Crystal; Symmetry; Method; Shear modulus (VRH average) [GPa]; Young's modulus (Voigt–Reuss–Hill average) [GPa]; Elastic constant C11 [GPa]; Elastic constant C12 [GPa]; Elastic constant C13 [GPa]; Elastic constant C33 [GPa]
Pd2Cu3; I4/mmm; PET-MAD-S 1.6 (machine-learned potential); 41.20; 113.4; 160.9; 147.1; 148.0; 169.6